According to PBEsol, a (11-20) slab of barium indium germanide BaInGe (space group P3m1, #156) (4.6 Å slab) has a surface energy of 0.70 J/m2.

At the MS0 level, a (11-20) slab of GaHgSbTe (space group R3m, #160) (4.4 Å slab) (remark: doubtful: it includes the strain energy of another functional's geometry) shows a surface energy of 0.26 J/m2.

According to SCAN, a (010) slab of sodium aluminum selenide NaAlSe2 (space group C2/c, #15) (13.2 Å slab) (remark: doubtful: it includes the strain energy of another functional's geometry) has a surface energy of 0.16 J/m2.

According to PBEsol, a (11-20) slab of strontium silver phosphide SrAgP (space group P6_3/mmc, #194) (4.4 Å slab) has a surface energy of 0.92 J/m2.

At the SevenNet-l3i5 (machine-learned potential) level, the (11-20) surface of Eu2PI (space group R-3m) (8.5 Å film) shows a surface energy of 0.61 J/m2.

At the PET-OMat-S (machine-learned potential) level, a (100) slab of NbZnGa intermetallic (space group P4/nmm, #129) (9.2 Å slab) shows a surface energy of 1.70 J/m2.

According to LDA, a (101) slab of Nb5Mo4Cu intermetallic (space group P4/mmm, #123) (9.4 Å slab) (remark: doubtful: it includes the strain energy of another functional's geometry) has a surface energy of 3.44 J/m2.

At the HSE06 level, a (110) slab of lanthanum yttrium selenide La4YSe5 (space group I4/mmm, #139) (11.9 Å slab) (remark: doubtful: it includes the strain energy of another functional's geometry) shows a surface energy of 0.49 J/m2.

At the PET-OMat-S (machine-learned potential) level, the (001) surface of YbFe4Ge2 (space group P42/mnm) (9.4 Å film) shows a surface energy of 1.85 J/m2.

According to PBEsol, a (101) slab of Ti4Rh5Al intermetallic (space group P4/mmm, #123) (8.6 Å slab) has a surface energy of 2.58 J/m2.

According to PET-OMAD-S (machine-learned potential), a (10-10) slab of MgZn2-type ScTc2 (4.5 Å slab) has a surface energy of 2.41 J/m2.

According to MACE-MPA-0 (machine-learned potential), a (100) slab of Ba4BiOP (space group I4mm, #107) (10.2 Å slab) has a surface energy of 0.34 J/m2.

According to r2SCAN+rVV10+SOC, a (11-20) slab of hafnium gold nitride HfAuN (space group R-3m, #166) (10.5 Å slab) (remark: doubtful: it includes the strain energy of another functional's geometry) has a surface energy of 1.78 J/m2.

According to HSE06, a (101) slab of Ca4ZrPd5 intermetallic (space group P4/mmm, #123) (10.1 Å slab) (remark: doubtful: it includes the strain energy of another functional's geometry) has a surface energy of 1.21 J/m2.

At the HSE06 level, the (100) surface of SrMgHfPt2 (space group I-4m2) (4.3 Å film) (remark: doubtful: it includes the strain energy of another functional's geometry) shows a surface energy of 1.12 J/m2.

At the HSE03 level, a (100) slab of uranium rhodium germanide URh2Ge2 (space group P4/nmm, #129) (4.1 Å slab) (remark: not the ground state; doubtful: it includes the strain energy of another functional's geometry) shows a surface energy of 1.39 J/m2.

At the TPSS level, a (010) slab of osmium bismuth selenide OsBiSe (space group P2_1/c, #14) (16.0 Å slab) (remark: doubtful: it includes the strain energy of another functional's geometry) shows a surface energy of 0.95 J/m2.

According to vdW-DF2, a (110) slab of YSc2Cu intermetallic (space group Cmcm, #63) (4.2 Å slab) (remark: doubtful: it includes the strain energy of another functional's geometry) has a surface energy of 1.28 J/m2.

According to r²SCAN, a (10-10) slab of Ca2Cu3Ga intermetallic (space group P6_3/mmc, #194) (13.8 Å slab) has a surface energy of 0.77 J/m2.

According to r²SCAN, a (11-20) slab of scandium gold silicide ScAuSi (space group P-6m2, #187) (6.3 Å slab) has a surface energy of 1.56 J/m2.

At the r2SCAN+rVV10 level, the (110) surface of OsAl (space group Pm-3m) (6.4 Å film) (remark: doubtful: it includes the strain energy of another functional's geometry) shows a surface energy of 2.92 J/m2.

According to HSE06, a (11-20) slab of calcium magnesium telluride Ca4MgTe5 (space group R-3m, #166) (6.6 Å slab) has a surface energy of 0.66 J/m2.

At the SOGGA level, a (100) slab of Ru3PtNi2 intermetallic (space group Pmma, #51) (5.6 Å slab) (remark: doubtful: it includes the strain energy of another functional's geometry) shows a surface energy of 2.96 J/m2.

At the HSE06 level, a (010) slab of PtAuAg2 intermetallic (space group C2/m, #12) (4.2 Å slab) (remark: doubtful: it includes the strain energy of another functional's geometry) shows a surface energy of 1.19 J/m2.

At the PBEsol level, the (110) surface of CoNiCu3 (space group I4mm) (7.0 Å film) shows a surface energy of 2.24 J/m2.

At the r²SCAN level, the (110) surface of Fe4Rh5Zn (space group P4/mmm) (6.3 Å film) shows a surface energy of 2.17 J/m2.

According to r²SCAN, the (100) surface of NdZnAsO (space group P4/nmm) (4.0 Å film) (remark: doubtful: it includes the strain energy of another functional's geometry) has a surface energy of 0.56 J/m2.

At the r2SCAN+D3(BJ) level, a (11-20) slab of AcCuO6Te (space group P312, #149) (5.2 Å slab) (remark: doubtful: it includes the strain energy of another functional's geometry) shows a surface energy of 1.19 J/m2.

At the r²SCAN level, the (010) surface of BaN6 (space group P21/m) (6.5 Å film) shows a surface energy of 0.36 J/m2.

According to PET-MAD-S 1.6 (machine-learned potential), a (111) slab of RuIr3 intermetallic (space group Pm-3m, #221) (4.4 Å slab) has a surface energy of 2.48 J/m2.

At the HSE06 level, a (010) slab of vanadium cobalt nickel silicide VCoNi2Si5 (space group Imm2, #44) (5.7 Å slab) (remark: doubtful: it includes the strain energy of another functional's geometry) shows a surface energy of 1.99 J/m2.

At the HISS level, a (10-10) slab of Sc3Ir2Co intermetallic (space group P-3m1, #164) (11.6 Å slab) (remark: doubtful: it includes the strain energy of another functional's geometry) shows a surface energy of 2.29 J/m2.